Simulation summary

Q: What does hybrid DFT (HSE06) give for CdGa₂O₄ in P4̄2m?
A: The elastic modulus C33 is 163.5 GPa, the elastic modulus C44 is 35.81 GPa and the νH is 0.346.

Q: What does DFT (PBEsol) give for Mg₂Se₂TeZn in I4̄m2?
A: The elastic modulus C33 is 62.93 GPa, the elastic modulus C44 is 18.81 GPa, the νH is 0.354, the speed of sound (longitudinal, polycrystalline) is 4.103 km/s, the isotropic aggregate VS is 1.953 km/s and the ΘD (elastic) is 217.9 K.

Task: estimate the DFT (PBEsol) result for BaO₆PtTe in P312.
Answer: elastic modulus C33 117.7 GPa, elastic modulus C44 36.32 GPa, νH 0.329, speed of sound (longitudinal, polycrystalline) 4.790 km/s, isotropic aggregate VS 2.417 km/s and ΘD (elastic) 324.6 K

Q: What does DFT (r2SCAN) give for LuPd₄ in I4/m?
A: The elastic modulus C33 is 189.3 GPa, the elastic modulus C44 is 63.44 GPa, the νH is 0.359, the speed of sound (longitudinal, polycrystalline) is 4.186 km/s, the isotropic aggregate VS is 1.962 km/s and the ΘD (elastic) is 258.6 K.

Task: estimate the DFT (r2SCAN) result for AgAl₃Mg₄ in P4/mmm.
Answer: elastic modulus C33 103.1 GPa, elastic modulus C44 35.66 GPa, νH 0.270, speed of sound (longitudinal, polycrystalline) 5.794 km/s, isotropic aggregate VS 3.255 km/s and ΘD (elastic) 406.2 K

Task: estimate the hybrid DFT (HSE06) result for BaCuZnGe2 in I-4m2.
Answer: elastic modulus C33 106.4 GPa, elastic modulus C44 58.62 GPa, νH 0.206, speed of sound (longitudinal, polycrystalline) 4.358 km/s, isotropic aggregate VS 2.650 km/s and ΘD (elastic) 316.1 K

Q: What does DFT (PBEsol) give for Co₃Ge₄RuY₂ in P4̄m2?
A: The elastic modulus C33 is 218.0 GPa, the elastic modulus C44 is 78.54 GPa, the largest atomic spin magnetic moment is 0.354 μB, the νH is 0.298, the speed of sound (longitudinal, polycrystalline) is 5.350 km/s and the isotropic aggregate VS is 2.870 km/s.

Q: What does DFT-LDA give for STl₂ in P3̄m1 (keeping the Tl₂Se lattice) (remark: doubtful: it relaxed to a cell whose proportions differ from the given one's by over 8%)?
A: The elastic modulus C33 is 20.02 GPa, the elastic modulus C44 is 19.00 GPa, the νH is 0.263, the speed of sound (longitudinal, polycrystalline) is 2.090 km/s, the isotropic aggregate VS is 1.186 km/s and the ΘD (elastic) is 127.1 K.